First-principles data

According to r²SCAN, Al occupying W sites at the coincidence-lattice interface of tetragonal WSi2(110) against Ti-terminated TiN(111) (solute replacing the most open W atom, one per 0.71 nm², 4:9 surface-cell coincidence, 0.2° rotation, strain on TiN 1.2% and 0.4%) (remark: not checked against measurements; an idealized interface, with no sites tried inside the TiN) has a ΔE_seg from a substitutional site in bulk WSi2 (negative = attractive) of -2.24 eV. At the r²SCAN + T-matrix and Boltzmann transport level, a tantalum-for-aluminum substitution (Ta(Al)) in B3 AlP (N_defect = 1e20 cm^-3, charge state +2, free-carrier scattering omitted) (remark: this method missed its lab check on dopants that give free carriers; the defect's scattering is probably a little low) shows an average phonon-defect scattering rate at 1 THz of 1.7 ns⁻¹, an average phonon-defect scattering rate at 1.5 THz of 17 ns⁻¹, an average phonon-defect scattering rate at 2 THz of 220 ns⁻¹, an average phonon-defect scattering rate at 3 THz of 150 ns⁻¹, an average phonon-defect scattering rate at 4 THz of 110 ns⁻¹ and an average phonon-defect scattering rate at 6 THz of 110 ns⁻¹. At the r²SCAN level, an O atom (bonded to 2 In and 1 Ga; 2.90 Å from the defect) at an O vacancy (charge 0; the missing O was bonded to 2 In and 1 Ga; nearest metals Ga at 1.5 Å, In at 1.6 Å, In at 2.3 Å, In at 3.2 Å and In at 3.5 Å) in a-InGaZnO (In:Ga:Zn = 10:1:1) (remark: not checked against measurements; a learned potential made the glass; with the core hole its sign may differ) shows an O 1s BE shift (initial state only) vs. mean O BE of the defect-free film of 0.10 eV and an initial-state O 1s core-level shift (CLS) from the same atom's binding energy in the pristine structure of 0.05 eV. According to B3LYP-D4/C-PCM, the fourth transition state in the aqueous cleavage of the Si-Ge bond of Si(OH)F2-GeH3 (a cluster model of SiGe) by HF2⁻ (3 further explicit waters, etchant at 1 mol/L, associative path; at this point: H transfer) has a distance between the central Si and the leaving Ge of 5.945 Å and an unsigned wavenumber of the imaginary mode of 288 cm⁻¹. At the HSE06 level, C_O defect near the interface between amorphous Al2O3 and the amorphous In3GaZn2O8 beneath it (depth in a-In3GaZn2O8 = 2.3 Å, relative to interface 1) (remark: one site in one model; shallow levels aren't counted; includes a wider rearrangement of the stack) shows an equilibrium charge state over the entire bandgap of amorphous In3GaZn2O8 of 6 e. At the r²SCAN on r²SCAN+rVV10 geometries level, a C atom (in C8H20N2OTa; bonded to 2 H, N and C; one of 2 alike) of the adsorbed product of the step O-Ta(NtBu)(NEt2)2* + H2O → O-Ta(NtBu)(NEt2)(OH)* + HNEt2 (earlier: Ta(NtBu)(NEt2)3 binds at O-H and loses NEt2 as HNEt2) on hydroxylated hexagonal La2O3(0001), with 10.0 OH per nm² (coverage 0.83 per nm²) (remark: one of several forms of this termination; the surface is metastable, as it has a lower form; the product may have lower forms) shows a ground-state q_Bader(C) of 0.41 e and a full span of initial-state C 1s XPS shifts within the set of like atoms (highest − lowest) of 0.32 eV. At the PBE0-D3(BJ) on r²SCAN+rVV10 geometries level, the reaction Ta-O + HCl → Ta-Cl + H-O of one molecule with one Ta-O bond in Ta2O5 in the amorphous state (attack on the Ta of an TaO5 unit at one 2.01 Å bond chosen for a low saddle point, leaving O shared by 3 Ta at 100° and 141° to that bond) (remark: a learned potential made the glass) shows a theoretical Γ-point band gap of the cell before the molecule is introduced of 5.52 eV and a theoretical Γ-point electronic gap of the cell in the initial state (molecule in place, not yet reacted) of 5.41 eV. At the transition-state theory on PBEsol level, an isolated Co adatom on Rh(111) under 1.5% biaxial compressive strain (remark: not checked against measurements; only a scale, as the barrier is under 3 kT) shows an adatom hop rate per path along the easy diffusion direction at 400 °C of 1.5e+11 s⁻¹.